Computed values

optB88-vdW//rev-vdW-DF2 gives CH2C(C)CHCHC adsorbed on Sc/Si-terminated ScSi(010) (axes c < a < b) (remark: the same calculation in rev-vdW-DF2 missed its lab check) an E_form using CH4 gas and H2 gas as references of 6.54 eV.
PBEsol on rescaled r2SCAN geometries gives a single O atom inserted into amorphous W2C (in one cell, at the highest saddle of the easiest endless path, with nearby atoms W 1.97, W 2.02, C 2.15, W 2.19, W 2.37 Å away, without zero-point energy) (remark: not checked against measurements; an unconverged hop may be higher; for H in metallic glasses such barriers are mostly above the measured ones; a learned potential made the glass) a permeability activation energy E_Φ per atom referenced to ³O2(g) of -0.11 eV and an E_a,diff of 1.93 eV.
detailed balance with unit sticking on optB88-vdW//rev-vdW-DF2 predicts that Pt(CH3)2(CO)2 adsorbed on Si-terminated PtSi(011) (axes b < a < c) (remark: the same calculation in rev-vdW-DF2 missed its lab check on binding energies) has a log10 of the thermal desorption rate constant k_des in s⁻¹ at 200 °C of 3.1, a log10 of the thermal desorption rate constant k_des in s⁻¹ at 300 °C of 5.6 and a log10 of the thermal desorption rate constant k_des in s⁻¹ at 400 °C of 7.4.
ωB97M-V//ωB97X-D3(BJ) gives the gas-phase dissociation Sn(iPr)(NMe2)3⁺ → Sn(NMe2)3⁺ + iPr (remark: not checked against measurements) an E_diss at 0 K of 1.74 eV.
rev-vdW-DF2 predicts that Zn(C2H5)F* → ZnF* + C2H5* on Mo(110) (remark: this method puts whole depositions too far uphill) has a reaction energy with each species adsorbed separately of -0.89 eV.
r2SCAN+rVV10 predicts that the reaction [C6H5N]H* + MoCp2H2 → [C6H5N]MoH(C5H5)2* + H2 (MoCp2H2 = bis(cyclopentadienyl)dihydridomolybdenum) at a full inhibitor layer of aniline (bound by aniline → C6H6N* + ½ H2; 4.5 per nm²), less one molecule per cell, on bare TiN(100) slab (cell footprint 1.78 nm²) (remark: not checked against measurements; a higher saddle may lie on the way; a spectator ligand has slipped on or left its metal; an unconfirmed saddle) has an apparent activation energy relative to the separated reactants of 3.22 eV and an activation barrier relative to the adsorbed state of 3.74 eV.
DFT-LDA gives an AbA–CbC bilayer heterostructure with MoSe2 beneath H-WSTe (atomic planes Te, W, S from the top down) (stacking sequence read from the bottom up, capital letters denote anions, lattice-matched by strain) (remark: not checked against measurements) a calculated band gap E_g of 0.5 eV.
r2SCAN+rVV10 gives atomic H/Ni(100), clean surface (coverage of 1.04 × 10¹⁴ cm⁻²) (remark: this method missed its lab check) an adsorption energy E_ads (negative = exothermic) of -2.92 eV and an adsorption energy with respect to 1/2 H2(g) of -0.58 eV.
r2SCAN + a wind-force scattering model predicts that the exchange of a host Li atom with a neighboring Li vacancy in Al3Li [No. 221] (jump vector (1, 0, 0) in fractional coordinates, jump length 4 Å) (remark: this method missed its lab check; the calculated sign isn't robust) has an electromigration wind-force coefficient K, Z*_wind × ρ, with j parallel to the jump vector (negative = force in the direction of electron flow) of -15 micro-ohm cm.
RPBE//rev-vdW-DF2 predicts that the CH2C(CH2)NH–NiSi(010) adsorption system (nickel/silicon surface termination, Miller indices in the b < a < c setting) (remark: the same calculation in rev-vdW-DF2 missed its lab check) has a formation energy referenced to gas-phase CH4, NH3 and H2 of 3.16 eV.
transition-state theory on r2SCAN+rVV10 predicts that the reaction GaMe3 → GaMe2* + Me* (GaMe3 = trimethylgallium) on amorphous Al2O3 film surface with an areal OH density of 7.2/nm² (1.11 nm² periodic slab, gas held at 10 Pa) (remark: this method missed its lab check on sticking probabilities; includes a surface proton's move; one patch of a glass that a learned potential made; other bonds change too; the product can fall back, so it assumes a further step that takes 1 s; the slab has a lower form; with estimated vibrations) has a log10 of the net turnover frequency in s⁻¹ at 150 °C, neglecting competing reactions of -7.2, a log10 of the net turnover frequency in s⁻¹ at 250 °C, neglecting competing reactions of -8.1, a log10 of the net turnover frequency in s⁻¹ at 350 °C, neglecting competing reactions of -9.1 and a log10 of the net turnover frequency in s⁻¹ at 450 °C, neglecting competing reactions of -9.8.
HSE06 on r2SCAN geometries gives an In atom (bonded to 5 O at 2.05 to 2.28 Å) in amorphous mixed oxide of indium, gallium and zinc in the atomic proportions 1:3:2 (non-defective cell, melt-quench realization 1) (remark: such values missed their lab check, which had only other elements; a learned potential made the glass) a QCC C_Q for In-115 of -180 MHz.
HISS predicts that the O-site F dopant in a-In2O3 (O site, d(O–In) = 2.06, 2.13, 2.21, 2.44 Å in the pristine structure) (remark: a learned potential made the glass; not checked against measurements; one site in one model) has a reaction energy ΔE for V_O (charge 0) + ½F2 → filled site (charge +1) with E_F at the conduction band minimum (negative if favourable) of -4.49 eV.
HSE06 hybrid DFT predicts that near-interface H interstitial in SiO2/Si(110) (3.4 Å into the Si from interface 2, bonded to 2 Si at charge +1, bonded to 1 Si at charge -1) (remark: one site in one model; its depth differs with its charge) has a net spin polarization N↑ − N↓ in charge state -1 of 0.00 μ_B, a d(H–Si), shortest bond of the H atom, q = -1 of 1.653 Å and an IAO charge on the hydrogen atom (q = -1) of -0.24 e.
LAK on r2SCAN geometries gives an O atom (bonded to 1 In, 1 Ga and 2 Zn at 1.84 to 2.15 Å) in amorphous mixed oxide of indium, gallium and zinc in the atomic proportions 3:1:1 (non-defective cell, melt-quench realization 2) (remark: such values missed their lab check; a learned potential made the glass; the sign means little, as η is near 1) a nuclear quadrupole coupling constant C_Q of ¹⁷O of -2.46 MHz.
HSE06 (partly with r2SCAN force constants) + T-matrix gives Zn on B's site in cubic BAs [F-43m] (charge -1) (remark: not checked against measurements) a resonance frequency for phonon scattering of 3.5 THz.
RPBE//rev-vdW-DF2 predicts that the reaction Ir(acac)3* → Ir(CH3C(O)CHC(CH2)O)(acac)2* + H* on Si-terminated IrSi(011) (axes b < a < c) (acac: acetylacetonate) (remark: the barrier may be too low, as DFT didn't follow the whole path; the reactant is unbound in this method, so this means little) has an intrinsic activation energy of the surface step, from the adsorbed reactant of 1.58 eV.
r2SCAN (VASP) gives Ga_Al at the (111) APB in Al3Sc [No. 221] (displacement vector 1/2[1-10]) (remark: not checked against measurements) an E_seg at the site nearest the fault plane, negative for binding of 0.005 eV and an E_seg at the most stable site near the fault, negative for binding of -0.029 eV.
DD-PBE0 gives interstitial H in amorphous In-Ga-Zn oxide (In:Ga:Zn = 3:2:1) (174-atom sample no. 8) (remark: a learned potential made the glass; the activation energy is too high, to judge by measurements) a macroscopic migration barrier, highest saddle on the easiest long-range path minus deepest-site energy, q = +1 of 1.12 eV.
r2SCAN meta-GGA gives an O atom (bonded to 1 In and 2 Ga at 1.85 to 2.24 Å) in underdense amorphous InGaZnO4 of density 5.24 g/cm³ (non-defective cell, melt-quench realization 7) (remark: such values missed their lab check; a learned potential made the glass) a nuclear quadrupole coupling constant C_Q of ¹⁷O of 5.08 MHz and a quadrupolar asymmetry parameter η_Q of 0.49.
r2SCAN+rVV10 gives the etch step (*Ge)2(*GeH)GeF + HF(g) + NH3(g) → (*Ge)2GeF2 + *GeH2 + NH3(g) (HF breaking the Ge-Ge dimer bond, with NH3 as the proton's relay) on (100) germanium with a 2×1 dimer reconstruction and every dimer atom singly H-terminated (computational cell spanning 1.28 nm² in the surface plane) (remark: its k-points omit Γ, so the gap may be too wide) a slab HOMO energy vs. vacuum before the reaction step of -5.22 eV, a vacuum-referenced lowest unoccupied eigenvalue of the slab prior to the step of -3.83 eV, a highest occupied energy level of the slab relative to vacuum after the reaction step and removal of any gaseous product of -5.26 eV and a position of the slab's lowest empty electronic level after the step and loss of any gaseous product (vacuum level set to zero) of -3.79 eV.
ωB97M-V/SMD//B3LYP-D4 with 12 explicit outer waters gives [Cu(C5H7NO4)(H2O)3] in water (square pyramidal, doublet, ligand bound by 1 amine N and 1 carboxyl O; ligand, in any protonation state: L-glutamate) a sum of IAO charges on the outer-shell water molecules of -0.09 e.
scalar-relativistic r2SCAN predicts that an isolated neutral Zn–Br atom pair (lowest electronic state found, head-on collision, vs. center-of-mass energy) (remark: not checked against measurements) has a distance of closest approach at 1 eV of 1.762 Å, a distance of closest approach at 3 eV of 1.671 Å, a distance of closest approach at 10 eV of 1.497 Å, a distance of closest approach at 30 eV of 1.279 Å, a distance of closest approach at 100 eV of 1.018 Å and a distance of closest approach at 300 eV of 0.803 Å.
ωB97M-V/SMD//B3LYP-D4 gives the aqueous cleavage of the Si-O bond of Si(NH2)(OH)2-OSiH3 (a cluster model of silicon oxynitride) by acid hydrolysis with H3O⁺ (3 further explicit waters, etchant at 1 mol/L, associative path) (remark: this method missed its lab check; probably overstates the barrier, as another protonated group would leave first) a gas-phase electronic contribution to the activation free energy at 25 °C of 33.8 kJ mol⁻¹, a contribution of implicit solvation to the free energy of activation at 25 °C of -0.4 kJ mol⁻¹, a zero-point vibrational energy (ZPVE) contribution to the Gibbs energy of activation at 25 °C of -4.5 kJ mol⁻¹, a finite-temperature enthalpy correction to the Gibbs free energy barrier (without ZPVE) at 25 °C of -1.7 kJ mol⁻¹ and a −TΔ‡S (25 °C) of 3.6 kJ mol⁻¹.